First-principles data

Calculations on ZrAgGa2 (space group P4/mmm) with HSE06 yield an enthalpy of formation of -0.43 eV atom⁻¹.